## alpha-Al2O3 (space group R-3c), C on O's site next to Zn on Al's site, charge +2, C1 symmetry
RPBE at r²SCAN's lattice results
average C–O bond length over 2 bonds to the defect C: 1.438 Å